Calculated properties

According to HSE06, Si interstitial migration in wurtzite gallium nitride (q = +2) (remark: In r2SCAN a form with the displaced host atom further from the guest, or the host further rearranged, lies up to 0.3 eV below the lowest compact form; this method missed its lab check) has a migration energy within the (0 0 1) plane of 1.25 eV.

At the r2SCAN level, a (110) slab of AlMgNO (Pca2₁) (O-terminated, with Mg beneath and, on the other side, AlN-terminated, with MgO beneath) shows a γ_avg of 1.93 J m-2, an E − E_VBM of occupied surface states of 0.34 eV, an unoccupied surface-state depth (Ec − Ess) of 0.63 eV and a mean tensile surface stress τ (in-plane average) of -0.7 N/m.